First-principles data

Formula, Case, Theory, Unit cell dimension a [Å], Average bond length at the dopant site (12 nearest neighbors) [Å], Lattice volume change on a per-atom basis [%]
auricupride (AuCu₃), "Co substitutional on Cu (Co_{Cu}), 1 in 24", DFT-r2SCAN, 3.738, 2.645, 0.133